Calculated properties

SrOBr (C2/m, No. 12), at 1.5 GPa by HISS => calculated band gap 5.55 eV
Ta-Al compound Ta3Al5 (Cmmm, No. 65) by MS2 => formation energy from the elements -0.22 eV atom⁻¹
In2ZnTe2Se2 (C2, No. 5) by PBEsol => B0 31 GPa
Ba-Ca-Zn compound BaCaZn (I4mm, No. 107) by HISS+SOC => calculated band gap 0.00 eV
Ba-Pd-Zn-Ga compound BaPdZnGa (Cm, No. 8) by HSE06 => atomic volume 25.1 Å^3/atom
famatinite Ga3InAs4, at 1.5 GPa by r²SCAN => lowest zone-center optical phonon frequency (negative if imaginary) 69.61 cm-1
CaCdAsH (P63mc), +1.5% uniaxial strain along [11-20] by r²SCAN => lowest zone-center optical phonon frequency (negative if imaginary) 59.32 cm-1, direction-averaged optical dielectric constant 8.200, zero-frequency electronic refractive index (directional average) 2.864
Ba4MgTe5 (R-3m) by HSE06 => calculated minimum direct band gap 2.544 eV
Y4ZrSc3P4 (C2/m) by PBEsol => calculated band gap 0.00 eV
potassium osmium fluoride (KOsF6) (R-3, No. 148) by AM05 => largest atomic spin magnetic moment 2.164 μ_B
Nb-Zn compound Nb5Zn (P-62m, No. 189), on the lattice of Zr5Zn by PBEsol => lowest zone-center optical phonon frequency (negative if imaginary) -40.74 cm-1
AlGaMgSe2Te2 (P1, No. 1) by AK13 => harmonic mean of the directional hole effective masses 1.275 mₑ
BaGe2O3 (Imma, No. 74) by PBEsol => formation energy from the elements -1.87 eV atom⁻¹
calcium zinc oxide (Ca3ZnO) (Pm-3m, No. 221) by r²SCAN => lowest zone-center optical phonon frequency (negative if imaginary) 103.3 cm-1
RuCd2 (P4/mmm), on the lattice of RuIn2 by r²SCAN (remark: without LO-TO splitting) => ω_max(Γ) 230 cm-1
Ba2InPO6 (Fm-3m), +2.25% biaxial strain in the (001) plane, other dimensions held by PBEsol (remark: without LO-TO splitting) => ω_max(Γ) 691 cm-1
Ta-Nb-V compound TaNb3V (Cm, No. 8) by PBEsol => speed of sound (longitudinal, polycrystalline) 4.808 km s⁻¹, aggregate shear-wave velocity VS 1.872 km s⁻¹, Debye temperature from elastic wave velocities 247.3 K
cesium selenide (Cs2Se) (Fdd2, No. 43) by HSE06 => calculated band gap 2.64 eV
potassium nickel selenide (KNi2Se2) (I4/mmm, No. 139), at 4 GPa by HSE06 (remark: doubtful: it relaxed to a cell whose proportions differ from the given one's by over 8%) => density of states within about 0.2 eV of the Fermi energy 0.612 states/eV per atom
Ta-Sn compound Ta5Sn (Cmmm, No. 65) by HISS => calculated band gap 0.00 eV
barium strontium thallium oxide (BaSr2Tl4O9) (R32, No. 155) by MACE-MPA-0+D3(BJ) (machine-learned potential) => formation energy from the elements -1.65 eV atom⁻¹
Ga2BP3 (Imm2) by PBEsol => electron effective mass 0.33 mₑ
rubidium gallium bromide (Rb4GaBr5) (I4, No. 79) by rev-vdW-DF2 => harmonic mean of the directional hole effective masses 2.005 mₑ
2H-Ag, +4.5% shear strain between [0001] and [11-20] by SCC-DFTB (tight binding) => lowest zone-center optical phonon frequency (negative if imaginary) 38.22 cm-1